First-principles data

Calculations on an isolated pair of neutral Re and Os atoms (lowest electronic state found, classical scattering by the repulsive part of the potential, by centre-of-mass energy) with scalar-relativistic MP2 (remark: not checked against measurements; less sure, as one determinant describes the pair poorly; far from CCSD(T), as second order isn't enough) yield a momentum-transport cross section for collisions at 100 eV of 5.10 Å².